reaction of H3PO4 with In(OH)2(H2O)–NHIn(OH)2(H2O) (model compound for InN) that cleaves the In–N linkage in aqueous solution, 3 added explicit waters, c(etchant) = 1 mol/L, via initial addition of the new group to the metal / LC-ωPBE-D3(BJ)/SMD//B3LYP-D4 (remark: this method missed its lab check; includes the metal's uptake of water; the metal may hold too few waters; forms with a further bridge, which can be much lower, were left out) / ΔG of TS1 for In-O bond formation at 25 °C with respect to the separate reactants -66.3 kJ/mol / ΔG of the intermediate vs. separated reactants (bond intact, new ligand other than H2O on the metal, 25 °C) -110.4 kJ/mol / ΔG‡ of the second TS (In–N scission with H transfer, 25 °C) measured from the separated reactants -30.0 kJ/mol / G_rel of the product complex (25 °C, reference: infinitely separated reactants) -121.4 kJ/mol
Ge–O bond cleavage in Ge(OH)-OGeOH (a cluster model of GeO) by F⁻ in aqueous solution, 3 additional explicit water molecules, 1 M etchant, associative mechanism / ωB97M-V/SMD//B3LYP-D4 (remark: this method missed its lab check; no saddle was found, so a constrained structure stands in for it; in ωB97M-V/SMD it lies below a neighboring minimum, so is no barrier from that side) / ΔG of TS1 for Ge-O bond formation at 25 °C with respect to the separate reactants 24.0 kJ/mol
wet-etch step in which aqueous HF2⁻ breaks the Si-Ge bond of the SiGe cluster model SiH2(OH)-Ge(SiH3)3, 3 additional explicit water molecules, 1 M etchant, associative mechanism / PBE0-D3(BJ)/SMD//B3LYP-D4 (remark: this method missed its lab check; no saddle was found, so a constrained structure stands in for it) / ΔG of TS1 for Si-F bond formation at 25 °C with respect to the separate reactants 45.2 kJ/mol
wet-etch step in which aqueous OH⁻ breaks the Ga-As bond of the GaAs cluster model GaCl2(H2O)-AsH2, 3 additional explicit water molecules, 1 M etchant, hydrolysis / PBE0-D3(BJ)/SMD//B3LYP-D4 (remark: this method missed its lab check; includes the metal's uptake of water; the metal may hold too few waters) / ΔG(TS1) vs. separated reactants (Ga-O forms, Ga-As breaks, 25 °C) 45.0 kJ/mol / ΔG(INT) relative to reactants at infinite separation, bond broken, no new group other than water on the metal, 25 °C 24.7 kJ/mol
oxidative attack of aqueous H2O2, together with HF, on the Ge–Si bond of the SiGe model cluster GeH(SiH3)2-SiH3, 1 mol dm⁻³ preassociated etchant, 3 further water molecules treated explicitly, oxidation in more than one elementary step / r2SCAN-D4/SMD//B3LYP-D4 (remark: this method missed its lab check; no saddle was found, so a constrained structure stands in for it) / G_rel of the Si–O bond-forming, H-transfer transition state TS1 (25 °C, zero at separated reactants) 100.3 kJ/mol
the aqueous cleavage of the Si-O bond of Si(CH3)2(OH)-OH (a cluster model of a low-k organosilicate) by acid hydrolysis with H3O⁺, 3 further explicit waters, etchant at 1 mol/L, associative path / LC-ωPBE-D3(BJ)/SMD//B3LYP-D4 (remark: this method missed its lab check; in ωB97M-V/SMD it lies below a neighboring minimum, so is no barrier from that side; probably too high, as the hydronium must stay beside the bond) / G_rel of the Si–O bond-forming, H-transfer transition state TS1 (25 °C, zero at separated reactants) 76.8 kJ/mol / ΔG‡ of the second TS (Si–O scission with H transfer, 25 °C) measured from the separated reactants 75.5 kJ/mol
SiF3-CH2F cluster (modelling a low-k film, as deposited or after a plasma) undergoing H3O⁺-assisted hydrolysis of its Si-C bond in water, 3 additional explicit water molecules, 1 M etchant, associative mechanism / ωB97M-V/C-PCM//B3LYP-D4 (remark: this method missed its lab check; in ωB97M-V/SMD it lies below a neighboring minimum, so is no barrier from that side; probably too high, as the hydronium must stay beside the bond) / G_rel of the Si–O bond-forming, H-transfer transition state TS1 (25 °C, zero at separated reactants) 48.1 kJ/mol
hydrolysis of the Si–Ge bond in the SiGe cluster model Si(GeH3)(OH)2-GeH3 by H2O in aqueous solution, +3 explicit H2O, pure H2O, associative / r2SCAN-D4/SMD//B3LYP-D4 (remark: this method missed its lab check) / ΔG of TS1 for Si-O bond formation at 25 °C with respect to the separate reactants 54.4 kJ/mol / ΔG(INT1, adduct) at 25 °C relative to separated reactants 48.0 kJ/mol / ΔG‡ of the second TS (Si–Ge scission with H transfer, 25 °C) measured from the separated reactants 61.1 kJ/mol / relative free energy of the bond-cleaved second intermediate bearing a new group on its center (25 °C, sum of isolated reactants set to zero) 34.5 kJ/mol
aqueous cleavage of the Ge-O bond of GeH(GeH3)2-OH (a cluster model of germanium) by acid hydrolysis with H3O⁺, 3 additional explicit water molecules, 1 M etchant, associative mechanism / ωB97M-V/SMD//B3LYP-D4 (remark: this method missed its lab check; no saddle was found, so a constrained structure stands in for it) / ΔG of TS1 for Ge-O bond formation at 25 °C with respect to the separate reactants 22.2 kJ/mol / G_rel(TS2) at 25 °C (Ge–O bond rupture, isolated reactants = 0) 25.2 kJ/mol
the aqueous oxidation of the Si-Si bond of SiH(OH)-SiH2 in the ring SiH(OH)(SiH2)3 (a cluster model of amorphous silicon) by H2O2, 3 further explicit waters, etchant at 1 mol/L, multistep oxidation / ωB97M-V/SMD//B3LYP-D4 (remark: this method missed its lab check; in ωB97M-V/SMD it lies below a neighboring minimum, so is no barrier from that side) / G_rel of the Si–O bond-forming, H-transfer transition state TS1 (25 °C, zero at separated reactants) 57.7 kJ/mol
the aqueous cleavage of the Si-Si bond of SiF3-SiH2CH3 (a cluster model of carbon-doped silicon) by OH⁻, 3 further explicit waters, etchant at 1 mol/L, associative path / ωB97M-V/C-PCM//B3LYP-D4 (remark: this method missed its lab check) / G_rel of the 1st TS (Si–O formation with 2-fold H transfer, 25 °C, separated reactants as reference) 35.8 kJ/mol / ΔG(INT1, adduct) at 25 °C relative to separated reactants -64.6 kJ/mol / free energy of the Si–Si cleavage transition state TS2 at 25 °C relative to the reactants at infinite separation 25.6 kJ/mol / relative free energy of the bond-cleaved second intermediate bearing a new group on its center (25 °C, sum of isolated reactants set to zero) 12.8 kJ/mol / Gibbs free energy change at 25 °C from the separated reactants to the third transition state (2 H transfers) 21.9 kJ/mol / G_rel of the product complex (25 °C, reference: infinitely separated reactants) -180.4 kJ/mol
the aqueous oxidation of the Ge-Si bond of GeH2F-SiH3 (a cluster model of SiGe) by HO2⁻, 3 further explicit waters, etchant at 1 mol/L, multistep oxidation / ωB97M-V/SMD//B3LYP-D4 (remark: this method missed its lab check; no saddle was found, so a constrained structure stands in for it; in ωB97M-V/SMD it lies below a neighboring minimum, so is no barrier from that side) / ΔG of TS1 for Ge-O bond formation at 25 °C with respect to the separate reactants 10.5 kJ/mol
attack of HF in water that breaks the Si-Si bond of SiF3-Si(SiH3)2GeH3 (a model cluster for SiGe), 3 additional explicit water molecules, 1 M etchant, associative mechanism / ωB97M-V/C-PCM//B3LYP-D4 (remark: this method missed its lab check; in ωB97M-V/SMD it lies below a neighboring minimum, so is no barrier from that side) / G_rel of the Si–F bond-forming, H-transfer transition state TS1 (25 °C, zero at separated reactants) 39.1 kJ/mol
hydrolysis of the Si–Ge bond in the SiGe cluster model Si(OH)3-Ge(SiH3)3 by H2O in aqueous solution, +3 explicit H2O, pure H2O, associative / r2SCAN-D4/SMD//B3LYP-D4 (remark: this method missed its lab check; in ωB97M-V/SMD it lies below a neighboring minimum, so is no barrier from that side) / ΔG of TS1 for Si-O bond formation at 25 °C with respect to the separate reactants 53.6 kJ/mol / G(TS3, H transfer) − G(isolated reactants) at 25 °C 12.6 kJ/mol
OH⁻ cleavage of Si-C in SiF3-CH2F(aq), a cluster model of a low-κ film as made or after plasma, 3 additional explicit water molecules, 1 M etchant, associative mechanism / ωB97M-V/C-PCM//B3LYP-D4 (remark: this method missed its lab check; no saddle was found, so a constrained structure stands in for it) / G_rel of the Si–O bond-forming, H-transfer transition state TS1 (25 °C, zero at separated reactants) 37.0 kJ/mol
aqueous oxidation of the Ge-Ge bond of GeH-Ge at a corner of a ten-atom cage cut from germanium and capped with H, as on a (111) face (a cluster model of germanium) by HO2⁻, with 3 extra water molecules treated explicitly, 1 mol L⁻¹ etchant, oxidation via a multistep mechanism / LC-ωPBE-D3(BJ)/SMD//B3LYP-D4 (remark: this method missed its lab check; no saddle was found, so a constrained structure stands in for it; in ωB97M-V/SMD it lies below a neighboring minimum, so is no barrier from that side) / ΔG of TS1 for Ge-O bond formation at 25 °C with respect to the separate reactants 123.4 kJ/mol